Calculated properties

Formula & Symmetry & System & Theory & Remark & Substitutional energy [eV] \\
\hline
TiAg$_3$Zn$_{12}$ & P4/mmm & In substitutional on Ag (site 1 of 2), 1 out of 6 & r2SCAN & - & 0.87 \\
HfTeH$_2$ & R3m & Sb substitutional on Te, 1 out of 16 & rev-vdW-DF2 & doubtful: it includes the strain energy of another functional's geometry & 1.41 \\
HgO & P3221 & Ge substituting for O, 1 in 12 & vdW-DF2 & - & 2.10 \\
GdTaO4 & P2/c & Re substituting for Ta, 1 in 4 & HSE06 & - & 5.89 \\
Pt3In2 & P63/mmc & Bi substituting for Pt, 1 in 24 & r²SCAN+D3(BJ) & doubtful: it includes the strain energy of another functional's geometry & 2.18 \\
Sc9In3N2 & P-3m1 & Pb substituting for In (site 2 of 2), 1 in 6 & LDA & doubtful: it includes the strain energy of another functional's geometry & 0.10 \\
YCo$_4$Al & P$\bar{6}$m2 & Ni substitutional on Co (6-fold site), 1 out of 24 & r2SCAN & - & -0.04 \\
SnSSe & F-43m & Br substituting for S, 1 in 16 & PBEsol & doubtful & -0.70 \\
beta-aluminum titanate & Cmcm & Zr substitutional on Ti, 1 out of 6 & HSE06 & doubtful: it includes the strain energy of another functional's geometry & -0.41 \\
SiGe & P4$_1$22 & Sb substitutional on Si, 1 out of 32 & r²SCAN+SOC & doubtful & 0.95 \\
IGZO & R3m & Ir substitutional on In, 1 out of 7 & vdW-DF3-opt1 & - & 2.91 \\
Ni$_2$In$_3$ & P$\bar{3}$m1 & W substitutional on Ni, 1 out of 12 & HSE06 & doubtful & 3.30 \\
Ti$_2$FePt & P4/mmm & Zr substitutional on Ti, 1 out of 16 & SevenNet-l3i5 (machine-learned potential) & - & 0.31 \\
RbCu2Br3 & Cmcm & I substituting for Br (4-fold site), 1 in 12 & HSE06 & - & 0.33 \\
Ir$_2$Si & Pnma & As substitutional on Si, 1 out of 8 & HSE06 & - & 2.01 \\
Heusler TiCu$_2$Al & - & Ca substitutional on Ti, 1 out of 8 & r²SCAN+SOC & - & 0.80 \\
La2Rh4GaSn3 & C222 & Pb substituting for Sn (4-fold site), 1 in 9 & PBEsol & - & 0.99 \\
Ta2W3 & P4/mmm & Ti substituting for W (site 3 of 4), 1 in 24 & OFR2 & doubtful: it includes the strain energy of another functional's geometry & 0.15 \\
Cd6S4SeTe & R3 & Al substituting for Cd (next to 3 S and 1 Se), 1 in 12 & r2SCAN & - & 0.53 \\
Co$_7$Ga & Fm$\bar{3}$m & Ge substitutional on Ga, 1 out of 4 & r²SCAN+rVV10 & - & 0.25 \\
MoAl$_4$ & Cm & Bi substitutional on Al (site 4 of 7), 1 out of 24 & PBEsol & - & 1.16 \\
chalcopyrite zinc silicon arsenide & I$\bar{4}$2d & Ge substitutional on Si, 1 out of 8 & HSE06 & doubtful: it includes the strain energy of another functional's geometry & 0.19 \\
orthorhombic dicobalt silicide & - & Au substitutional on Si, 1 out of 8 & PBEsol & - & 3.77 \\
Si$_8$C$_7$Ge & F$\bar{4}$3m & P substitutional on C (site 2 of 2), 1 out of 28 & r2SCAN & doubtful & 0.83 \\
Sr$_2$IrPt$_3$Ga$_4$ & C222 & In substitutional on Ga (site 3 of 3), 1 out of 12 & PBEsol & - & 0.87 \\
CuRhGe & P$\bar{6}$2m & Al substitutional on Ge (next to 6 Cu and 3 Rh), 1 out of 9 & PBEsol & doubtful: it relaxed to a cell whose proportions differ from the given one's by over 8% & -0.49 \\
Cr3Si-type Nb$_3$Pt & - & Sc substitutional on Pt, 1 out of 8 & PBEsol & - & 2.12 \\
chalcopyrite zinc silicon phosphide & - & Pt substitutional on Si, 1 out of 10 & r²SCAN+rVV10 & - & 1.76 \\
Sc$_3$RhAl$_3$Si$_2$ & P$\bar{6}$2m & Sn substitutional on Al, 1 out of 9 & AM05 & doubtful: it includes the strain energy of another functional's geometry & 0.84 \\
TiTa3Co8 & P-4m2 & Sn substituting for Ta (next to 12 Co and 4 Ta), 1 in 6 & r2SCAN & - & 0.47 \\
tetragonal PbTiO3 & P4mm & Re substituting for Pb, 1 in 8 & r²SCAN+rVV10 & doubtful: it includes the strain energy of another functional's geometry & 4.02 \\
tantalum diselenide & P$\bar{6}$m2 & Ru substitutional on Ta (site 1 of 3), 1 out of 16 & r²SCAN+D3(BJ) & doubtful: the cells may differ in a second way, such as a distortion that only some of them made, so their differences needn't come from the stated change & 0.70 \\